DFT results

B3LYP-D4/C-PCM with 12 explicit outer waters gives HfF2(H2O)6²⁺ (aq) (trigonal dodecahedral, S = 0) a ⟨d(Hf–F)⟩ of 1.998 Å, a mean Hf–O(aqua) distance of 2.289 Å, a total number of HBs donated to the outer solvating waters of 11 and a number of H-bonds accepted by the solute from the outer waters of 1.

B3LYP-D4/C-PCM with 12 explicit outer waters predicts that aqueous [HfF2(OH)3(H2O)]⁻ (octahedral, singlet) has a ⟨d(Hf–F)⟩ of 2.048 Å, a mean Hf–OH bond distance of 2.074 Å, a mean Hf–O(aqua) distance of 2.283 Å, a total number of HBs donated to the outer solvating waters of 5 and a number of H-bonds accepted by the solute from the outer waters of 8.